Simulation summary

According to SG4, orthorhombic K3F2Br [Immm, No. 71] has a shear modulus (VRH average) of 10.10 GPa, a Hill-averaged Young's modulus of 25.91 GPa, a Poisson's ratio (Voigt–Reuss–Hill average) of 0.282, a longitudinal sound velocity v_l (polycrystalline) of 3.620 km s⁻¹ and an aggregate shear-wave velocity V_S of 1.995 km s⁻¹.
According to B1WC, BeZnS2 [Pmc21] has a mean atomic volume of 17 Å^3/atom.
According to HISS, trigonal V2O [P-3m1, No. 164] has a lowest q = 0 optical phonon frequency ν_opt (minus sign if imaginary) of 30.24 cm⁻¹.
According to r2SCAN+SOC, orthorhombic Mo3Nb2 [Fmmm, No. 69] has a theoretical band gap of 0.0 eV.
At the HISS+SOC level, rhombohedral LiAg4I5 [R-3m, No. 166] shows a theoretical band gap of 2.3 eV.
According to DFT-r2SCAN, MgCu2SiS4 [I-42m] has a lowest q = 0 optical phonon frequency ν_opt (minus sign if imaginary) of 86.66 cm⁻¹, an average lattice thermal conductivity at 300 K of 5.851 W m⁻¹ K⁻¹, a lattice contribution to the thermal conductivity normal to the c axis at 300 K of 6.179 W m⁻¹ K⁻¹, a κ_L along the c axis at 300 K of 5.194 W m⁻¹ K⁻¹ and a direction-averaged lattice contribution to the thermal conductivity at 300 K with every element isotopically pure of 5.897 W m⁻¹ K⁻¹.
At the r2SCAN+rVV10+SOC level, rhombohedral Hg6BeSe5Te2 [R3m, No. 160] (remark: doubtful: so small a gap may close between the k-points) shows a theoretical band gap of 0.0 eV.
According to DFT (LDA), LiInRuH6 [P312] has a static dielectric constant ε_0 of 25.